formula & symmetry & case & method & remark & result \\
\hline
a-SiCN:H (39 at.% H, Si$_{36}$N$_{22}$C$_{28}$H$_{54}$) & - & reaction Si-H + HBr → Si-Br + H2 of one molecule with one Si-H bond, cleavage of one 1.5 Å bond chosen for a low-lying transition state, between an attacked Si bonded to 1 H, 2 N and 1 C and a leaving H bonded to 1 Si & r2SCAN+rVV10 & this method missed its lab check on reaction energies; the glass is a bond-switching model & reaction Gibbs energy including by-product desorption to the gas phase at 25 °C and 1 bar of each gas -1.04 eV; reaction Gibbs energy including by-product desorption to the gas phase at 400 °C and 1 bar of each gas -0.95 eV; reaction Gibbs energy including by-product desorption to the gas phase at 900 °C and 1 bar of each gas -0.87 eV \\
gaseous ZrCl(OH) & - & name: chloro(hydroxo)zirconium & ωB97X-D3(BJ) & a ground state's spin is unsure & interatomic distance d(Zr-Cl) 2.379 Å; interatomic distance d(Zr-O) 1.923 Å; Cl–Zr–O angle 145 deg \\
Si$_2$H$_6$(ads) → 2 SiH$_3$(ads) on Mo(110) with 7.1 preadsorbed F atoms per nm² & - & cell cross-section 1.12 nm^2 & RPBE//rev-vdW-DF2 & the layer rearranges into a higher form than its reference, and a lower one may exist; further bonds break past the saddle & apparent activation energy relative to the gas-phase reactant -0.86 eV \\
hydroxylated low-cristobalite SiO$_2$(101) with 4.9 non-geminal silanols per nm² & - & etch step (*O)2SiF2 + CF2(g) → (*O)SiF2-CF2-*O (CF2 inserting into the Si-O back bond; once the site has reacted with 1 HF), 1.63 nm^2 surface supercell & transition-state theory on rev-vdW-DF2//r2SCAN+rVV10 & r2SCAN+rVV10 missed its lab check on barriers & log10(rate/s⁻¹) per free site, from the gas at 1 Torr and 25 °C -4.3; log10(rate/s⁻¹) per free site, from the gas at 1 Torr and 250 °C -2.1; log10(rate/s⁻¹) per free site, from the gas at 1 Torr and 600 °C -0.8; log10 of the surface reaction rate constant in s⁻¹ at 25 °C, from the adsorbed state 0.8; log10 of the surface reaction rate constant in s⁻¹ at 250 °C, from the adsorbed state 5.2; log10 of the surface reaction rate constant in s⁻¹ at 600 °C, from the adsorbed state 7.5 \\
OH-terminated amorphous Al$_2$O$_3$ (7.2 OH nm⁻²) & - & O atom (bonded to C, and to Al of the surface) of intact adsorbed acetone, adsorption density 0.90 nm⁻² & r2SCAN on r2SCAN+rVV10 geometries & one small patch, and a learned potential made the glass; the surface is metastable, as it has a lower form; less sure, as electrons probably drifted into a level that the hole pulls down & Q$_{Bader}$ of O (final state, incl. core-hole charge) -0.75 e; number of electrons gained by the adsorbate on core-hole formation from Bader analysis, which overestimates the charge transfer 0.18 \\
an extra Cu atom in amorphous HfSiO4 & - & mean over cells' lowest sites & DD-PBE0 on r2SCAN geometries & not checked against measurements; a learned potential made the glass; a charge between them is left out, as it didn't stay on the guest & (1+/1-) transition level above the valence band 5.53 eV \\
amorphous mixed oxide of indium, gallium and zinc in the atomic proportions 1:3:2 & - & O atom (bonded to 1 In, 1 Ga and 1 Zn at 1.81 to 2.08 Å), defect-free, melt-quenched sample 7 & HSE06 on r2SCAN geometries & such values missed their lab check; a learned potential made the glass & ¹⁷O C_Q 4.49 MHz \\
interstitial O$_2$ in a-InGaZnO with In:Ga:Zn = 10:1:1 & - & at a site next to a void, relaxing in charge state 0 to triplet O$_2$ with one O–Zn bond of 2.32 Å and the other O not bonded to any metal & r²SCAN & a learned potential made the glass; not checked against measurements, and a related check on crystals missed; one site in one model; in a larger cell the conduction band may take its electrons & (0/2-) transition level below the conduction band -0.01 eV; (1-/2-) double acceptor level below the conduction band -0.22 eV \\
Cl⁻ production by DEA to gas-phase SnCl(NH$_2$)$_3$ with Sn(NH$_2$)$_3$ as the neutral fragment & - & - & CCSD(T)//ωB97X-D3(BJ) & not checked against measurements & thermochemical reaction threshold ΔE(0 K) 0.43 eV \\
reaction RuCp(CO)* → Ru(Cp)* + CO* on Ru(0001) & - & - & rev-vdW-DF2 & - & d(Ru–C) at the transition state for the bond being cleaved 3.20 Å; rigid-slab imaginary frequency at the first-order saddle point, given as a positive number 13 cm-1; transition-state net Bader charge of the adsorbate -0.18 e; ZPE correction to the forward barrier -0.01 eV \\
nitrogen-on-oxygen substitutional defect in amorphous indium-gallium-zinc oxide (In:Ga:Zn molar ratio of 2:1:3) & - & O site, first shell in the undefected cell: 2 Zn at 1.98, 2.08 Å + 2 In at 2.17, 2.22 Å & r²SCAN & a learned potential made the glass; not checked against measurements, and a related check on crystals missed; a single hole may be bound too weakly; one site in one model & (1+/0) donor level below the conduction band 0.85 eV; (0/1-) acceptor level below the conduction band 0.36 eV; (1+/0) donor level above the valence band 0.27 eV; (0/1-) acceptor level above the valence band 0.76 eV \\
Rh(CH$_2$CHCH$_2$)$_2$(CH$_2$CHCH)* → Rh(CH$_2$CHCH$_2$)$_2$* + CH$_2$CHCH* on Si-terminated RhSi(011) (MnP-type, b < a < c) & - & - & harmonic transition-state theory on r2SCAN+rVV10//rev-vdW-DF2 & the same calculation in rev-vdW-DF2 missed its lab check on barriers; the saddle has no imaginary mode on a rigid slab; the barrier may be too low, as DFT didn't follow the whole path & log10(k$_f$/s⁻¹) at 200 °C 5.6; log10(k$_f$/s⁻¹) at 300 °C 7.0; log10(k$_f$/s⁻¹) at 400 °C 8.0; log10 of the site-normalized backward rate constant in s⁻¹ at unit coverages, 300 °C -0.3 \\
hydroxylated m-ZrO$_2$($\bar{1}$11) with 4.5 bridging OH groups per nm² & - & reaction O-Zr(C5H5)(NMe2)2* + O3 → O-Zr(NMe2)2(C5H5O3)* (oxidant's insertion; following O-H* + ZrCp(NMe2)3 → O-Zr(C5H5)(NMe2)2* + HNMe2; the grafted Zr is bonded to two O of the surface), periodic surface cell, 1.33 nm² & transition-state theory on rev-vdW-DF2//r2SCAN+rVV10 & not checked against measurements; a higher saddle may lie on the way; an electron probably moves on adsorption; one determinant describes ozone poorly; the surface has already gained unpaired spins & log10 of the surface reaction rate constant in s⁻¹, starting from the adsorbed state, at 100 °C -1.4; log10 of the surface reaction rate constant in s⁻¹, starting from the adsorbed state, at 200 °C 1.8; log10 of the surface reaction rate constant in s⁻¹, starting from the adsorbed state, at 300 °C 3.8; log10 of the surface reaction rate constant in s⁻¹, starting from the adsorbed state, at 400 °C 5.3 \\
process e⁻ + AlH$_2$(NH$_2$) → AlH$_2$⁻ + NH$_2$ (DEA, gas phase) & - & - & r2SCAN-D4//ωB97X-D3(BJ) & not checked against measurements & thermochemical reaction threshold ΔE(0 K) 3.48 eV \\
3-layer WSe$_2$ nanosheet with AbA CaC AbA interlayer registry & - & stacking listed bottom to top, anions in uppercase, under an out-of-plane electric field D/ε0, positive pointing up, fixed atomic positions & DFT-LDA & not checked against measurements & calculated E$_{CBM}$ − E$_{VBM}$ at -2 V/nm 1.048 eV; calculated E$_{CBM}$ − E$_{VBM}$ at -1 V/nm 1.092 eV; calculated E$_{CBM}$ − E$_{VBM}$ at -0.4 V/nm 1.105 eV; calculated E$_{CBM}$ − E$_{VBM}$ at 0 V/nm 1.107 eV; calculated E$_{CBM}$ − E$_{VBM}$ at 0.4 V/nm 1.105 eV; calculated E$_{CBM}$ − E$_{VBM}$ at 1 V/nm 1.092 eV \\
otherwise hydrogen-covered silicon (001)-(2×1) surface & - & reaction PH2* + H* → PH* + H2(g) (elimination from an adsorbed fragment; the group's H leaves with the other site's H, and its P atom bonds to that site) at neighbouring atoms of two dimers in one row (Si-PH2 and Si-H), periodic surface cell, 2.36 nm² & r2SCAN+rVV10 & - & ZPE correction to the barrier -0.14 eV; zero-point vibrational energy (ZPVE) correction to the reaction energy for forming the separated products -0.16 eV \\
single interstitial In atom in a-Al$_3$O$_3$N & - & charge 0 e, most stable site in each amorphous cell, cell-averaged & DD-PBE0 on r2SCAN geometries & not checked against measurements; a learned potential made the glass; charge or spin leaves the guest in some cells; an electronic state is unsure & incorporation energy relative to an isolated In atom 1.54 eV \\
nitrogen incorporated in place of oxygen in an amorphous In-Zn-O network (In-to-Zn ratio of 1 to 1) & - & charge 0, with N bonded to Zn at 1.93 Å, In at 2.12 Å, In at 2.14 Å, In at 2.61 Å & r²SCAN & a learned potential made the glass & net atomic charge of that N from Bader analysis -1.17 e \\
amorphous mixed oxide of indium, gallium and zinc in the atomic proportions 1:2:1 & - & Ga atom (bonded to 4 O; to 5 O without the defect; 2.45 Å from the defect) at an O vacancy holding two H (charge +2; as one H on metal and a hydroxyl; the missing O was bonded to 1 Ga and 3 Zn; nearest metals Zn at 1.8 Å, Zn at 1.9 Å, Zn at 2.1 Å, Ga at 2.4 Å and In at 3.4 Å) & HSE06 on r2SCAN geometries & such values missed their lab check; a learned potential made the glass & ⁷¹Ga QCC (C_Q) 14.6 MHz \\
hydrogen interstitial in a-InGaZnO$_4$ & - & E$_F$ at CBM, ½H$_2$ as reference state, 168-atom structure no. 4 & HSE06 (relaxed in HSE06) & a learned potential made the glass; not checked against measurements & min. E$_f$ over sites (charge state +1) -1.08 eV; lowest formation energy over sites at charge -1, considering only hydride configurations at -1 0.64 eV \\
interstitial hydrogen in amorphous gallium zinc oxide (Ga:Zn = 2:1) & - & -1 charge state, H–Zn bond lengths 1.65 Å and 1.75 Å, shortest H···O distance 2.64 Å & r²SCAN & a learned potential made the glass; this method's wavenumbers just missed their lab check & harmonic ν$_{max}$ of H 1620 cm-1; Bader net charge on hydrogen -0.45 e \\
(110)-oriented IrAl with Al(N(CH$_3$)$_2$)3F adsorbed on its Al/Ir-terminated surface & - & - & r2SCAN+rVV10//rev-vdW-DF2 & the same calculation in rev-vdW-DF2 missed its lab check & formation energy with Al(s), CH$_4$(g), NH$_3$(g), HF(g) and H$_2$(g) as reference species 1.25 eV \\
boron-doped wurtzite AlN, 25% of cation sites, column-ordered along the c direction & - & supercell of Al$_{36}$B$_{12}$N$_{48}$, σ$_{ij}$ = 0 for all components & GGA-PBEsol & the same calculation in HSE06 missed its lab check & calculated energy band gap (counting any defect levels) 4.34 eV \\
hydrogen interstitial close to the amorphous Al$_2$O$_3$/amorphous In$_3$GaZn$_2$O$_8$ interface & - & within amorphous Al$_2$O$_3$, 0.5 Å off interface 2, attached to 1 O in charge state q = +1, to 1 In and 1 Zn in charge state q = -1 & r²SCAN & one site in one model; one charge is only metastable; its depth differs with its charge; the same calculation in HSE06 missed its lab check & thermodynamic transition level ε(+1/0) relative to the valence band maximum of amorphous In$_3$GaZn$_2$O$_8$ 4.73 eV; thermodynamic transition level ε(+1/-1) relative to the valence band maximum of amorphous In$_3$GaZn$_2$O$_8$ 2.58 eV \\
wurtzite Al$_{0.67}$Sc$_{0.33}$N doped with 4.17% La on the cation sites & - & stress-free, Al$_{30}$Sc$_{16}$La$_2$N$_{48}$ SQS supercell, one configuration & HSE & - & ε$_⊥$^S (static, E ⊥ c) 10.05; ε$_{zz}$ (static, z ∥ c) at constant strain 14.13 \\
the reaction CH2OH* → CHOH* + H* on Si-terminated tetragonal WSi2(112) & - & - & RPBE//rev-vdW-DF2 & not checked against measurements; the surface itself rearranges & reaction energy with each species adsorbed separately 0.30 eV \\
Cu$_2$O(100) with a bridging OH density of 5.6 nm⁻², as a model of the native oxide on Cu & - & reaction Ru(tmm)(CO)3 → Ru(tmm)(CO)2* + CO (Ru(tmm)(CO)3 = tricarbonyl(trimethylenemethane)ruthenium) at a full inhibitor layer of acetic acid (bound by AcOH + OH* → C2H3O2* + H2O; 5.6 per nm²), at a gas pressure of 10 Pa, in a 1.43 nm² simulation cell & transition-state theory on rev-vdW-DF2//r2SCAN+rVV10 & not checked against measurements; a surface atom is drawn up, over an unknown barrier; from a constrained structure, not a true saddle; its electronic state is in doubt; the final products' energy is unknown; with estimated vibrations & log10 of the site-normalised net rate (s⁻¹) at 150 °C, parallel reactions not considered -49.6; log10 of the site-normalised net rate (s⁻¹) at 250 °C, parallel reactions not considered -40.3; log10 of the site-normalised net rate (s⁻¹) at 350 °C, parallel reactions not considered -34.1 \\
wurtzite AlN & P63mc & N on Al's site, charge -2, spin 1, about Cs symmetry, nucleus: N with 1 N at 1.33 Å, part of the defect and with the most spin & r2SCAN on HSE06 geometries & - & C$_Q$(¹⁴N) 0.92 MHz; Voronoi spin population of the atom 1.328 electrons \\
gas-phase dissociative electron attachment e⁻ + InH(NEtMe) → InH⁻ + NEtMe & - & - & ωB97M-V//ωB97X-D3(BJ) & not checked against measurements & thermochemical reaction threshold ΔE(0 K) 0.78 eV \\
reaction Al(CH3)3* → Al(CH3)2* + CH3* on Al/Ni-terminated NiAl(110) precovered with 3.2 CH2CHCH2 per nm² & - & cell cross-section 0.94 nm^2 & harmonic transition-state theory on rev-vdW-DF2 & this method missed its lab check on clean surfaces' barriers; the saddle has no imaginary mode on a rigid slab; may be too fast, as any rise to the separated fragments isn't counted & log10(k$_f$/s⁻¹) at 200 °C 7.9; log10(k$_f$/s⁻¹) at 300 °C 8.5; log10(k$_f$/s⁻¹) at 400 °C 8.9; log10 of the reactive sticking coefficient at 300 °C, neglecting site blocking by the layer -5.2 \\
gas-phase dissociative ionization e⁻ + Mo(EtCp) → Mo + EtCp⁺ + 2 e⁻ & - & - & B2GP-PLYP-D3(BJ)//ωB97X-D3(BJ) & not checked against measurements; a ground state's spin is unsure & thermochemical reaction threshold ΔE(0 K) 10.21 eV \\
bulk Ga2O3 & C2/m & etch reaction 1/2 Ga2O3(s) + 3 HCl(g) + NH3(g) → GaCl3(NH3)(g) + 1.5 H2O(g) & ωB97M-V//r2SCAN+rVV10 & only r2SCAN+rVV10 has a lab check's verdict & overall reaction energy per atom removed -1.35 eV \\